First-principles data

compound, symmetry, system, theory, E_surf [J/m²]
BiIn2Te3, Immm, (001) surface, DFT-r2SCAN, 0.22